- 4-atom Mn cluster supported on α-cristobalite SiO<sub>2</sub>(101) with a single-silanol density of 4.9 nm⁻², most stable structure located, not reacted with the substrate: r2SCAN+rVV10 (remark: this method missed its lab check; rests on an intact structure that is metastable against reacting with the surface; its magnetic state differs between methods) per-atom dissociation energy of the supported cluster into isolated adatoms 0.87 eV, adatom detachment energy (one atom, final state an isolated adatom) 1.76 eV, cohesive energy per atom of the adsorbed cluster, including its bonding to the surface, vs. free atoms (positive = bound) 1.30 eV, energy to split into supported clusters of 2 and 2 atoms 2.38 eV
- bcc Mo(110) roughened by a half-monolayer strip of its own atoms between two straight steps, step spacing ≈ 12.9 Å, surface cell area 70 Å²: PBEsol + Boltzmann transport (remark: the same calculation in r2SCAN missed its lab check) degree of diffuse electron scattering, 1 - p (0 when purely specular) 0.503, excess resistivity × film thickness per surface, thick-film limit, mean over current directions 5.15 μΩ cm nm, size-effect resistivity increase × thickness for one surface (thick film, J ∥ [1-1-1], J ∥ steps) 3.22 μΩ cm nm, thick-film resistivity increase times thickness per surface for current along [1-12], perpendicular to the steps 7.10 μΩ cm nm
- amorphous Al2O3 on amorphous InGaZnO4, O vacancy with added 2 F (charge 0; 5.6 Å into the amorphous Al2O3 from the interface; nearest its centre are F at 1.4 Å, Al at 1.7 Å and O at 1.9 Å) in a stack: PBEsol on HSE06 geometries (remark: atoms' shifts narrowly missed their lab check; one small model of the interface) initial-state Al 2p XPS shift produced by the defect at a single atomic site 2.8 Å from its center 0.39 eV, initial-state O 1s XPS shift produced by the defect at a single atomic site 3.0 Å from its center -0.42 eV, initial-state O 1s XPS shift produced by the defect at a single atomic site 3.1 Å from its center -0.02 eV, initial-state O 1s XPS shift produced by the defect at a single atomic site 3.3 Å from its center 0.30 eV, initial-state O 1s XPS shift produced by the defect at a single atomic site 3.7 Å from its center 0.04 eV, initial-state O 1s XPS shift produced by the defect at a single atomic site 3.9 Å from its center 0.10 eV
- amorphous WO<sub>3</sub> with 4.1 × 10¹⁴ OH/cm² (model of W native oxide), HfCl4 adsorbed on a full inhibitor layer of (dimethylamino)trimethylsilane (bound by SiMe3(NMe2) + H* → SiC3H9* + C2H7N; 2.7 per nm²), 1.46 nm² supercell: transition-state theory on optB88-vdW//r2SCAN+rVV10 (remark: not checked against measurements; one patch of a glass that a learned potential made; with estimated vibrations) common logarithm of k<sub>des</sub> in s⁻¹ for the molecularly adsorbed species leaving intact at 150 °C 11.3, common logarithm of k<sub>des</sub> in s⁻¹ for the molecularly adsorbed species leaving intact at 250 °C 12.3, common logarithm of k<sub>des</sub> in s⁻¹ for the molecularly adsorbed species leaving intact at 350 °C 12.9